Calculated properties

Within r2SCAN, Zr2Re3Os (R-3, #148) is found to have a V/N of 17.2 Å3/atom.
Within r2SCAN, La3SmNi4 (Pm, #6) is found to have a V/N of 22.1 Å3/atom.
Within r2SCAN+rVV10, In3TiSe3S2 (P-3, #147) is found to have a V/N of 26.7 Å3/atom.
AlCr2VO6 (R3, #146) was studied in r2SCAN, where its V/N equals 9.5 Å3/atom.
Within r2SCAN+rVV10, barium ozonide (BaO6) (Ccce, #68) is found to have a V/N of 14.3 Å3/atom.
TiGeSi10N16 (Pm, #6) was studied in r2SCAN, where its V/N equals 10.8 Å3/atom.
Within r2SCAN, Ti4AgGa7Al4 (P4/mmm, #123) is found to have a V/N of 15.4 Å3/atom.
KBa7In4Nb4O24 (P-43m, #215) was studied in r2SCAN, where its V/N equals 14.3 Å3/atom.
VSb2I2 (R-3m, #166) was studied in r2SCAN+rVV10, where its V/N equals 34.0 Å3/atom.
Within r2SCAN, Mo8Tc16AlSi7 (Fm-3m, #225) (spin-paired calculation) is found to have a V/N of 14.0 Å3/atom.
Within r2SCAN, Mn10AlSi9N20 (P1, #1) is found to have a V/N of 10.6 Å3/atom.
La6IrGa2 (P-62m, #189) was studied in PBEsol, where its V/N equals 27.8 Å3/atom.
Within r2SCAN, Ti33Ge2Si13 (F222, #22) is found to have a V/N of 15.7 Å3/atom.
LaCoN2 (I-42d) was studied in r2SCAN, where its V/N equals 13.2 Å3/atom.
Within r2SCAN, MgHf2TiN4 (P3121) is found to have a V/N of 10.8 Å3/atom.
Ca2Cu6Pt7AuO24 (P-1, #2) was studied in r2SCAN+U, where its V/N equals 10.6 Å3/atom.
Within r2SCAN, Ba2LaCeTi2N6 (P2_1, #4) is found to have a V/N of 17.6 Å3/atom.
LiNi16Si24Te8 (P3m1) was studied in r2SCAN, where its V/N equals 15.8 Å3/atom.
CuZr2N3 (P6_3/mmc, #194) was studied in r2SCAN, where its V/N equals 13.2 Å3/atom.
Within r2SCAN0, Ba7Ca8ZnO16 (Pmn2_1, #31) is found to have a V/N of 17.3 Å3/atom.
Rb2GdLuO4 (P2/m, #10) was studied in HSE06, where its V/N equals 17.1 Å3/atom.
TlDy2InSe4 (R-3m, #166) was studied in r2SCAN+rVV10, where its V/N equals 28.1 Å3/atom.
Within PBEsol, Cs2Zr9Ru12Al5Sn2 (P-4m2, #115) is found to have a V/N of 19.6 Å3/atom.
Cu16CdGa15Se16S15I (P1) was studied in r2SCANh, where its V/N equals 20.6 Å3/atom.
TiNbGe4 (F222) was studied in r2SCAN+rVV10, where its V/N equals 15.9 Å3/atom.
Y6HfN6F2 (R-3m, #166) was studied in r2SCAN+rVV10, where its V/N equals 13.8 Å3/atom.
Within r2SCAN+rVV10, Si9C9F (P-3m1, #164) is found to have a V/N of 10.5 Å3/atom.
Within r2SCAN, Zr2N2Te (P42/nmc) is found to have a V/N of 19.7 Å3/atom.
BaNi5Ga3 (Pmm2, #25) was studied in r2SCAN, where its V/N equals 16.0 Å3/atom.
YCF (C2/m, #12) was studied in r2SCAN, where its V/N equals 14.1 Å3/atom.
Within r2SCAN+rVV10, TlSc3S5 (P21/m) is found to have a V/N of 22.7 Å3/atom.
Within r2SCAN, BaCa2O3 (P-3m1, #164) is found to have a V/N of 16.0 Å3/atom.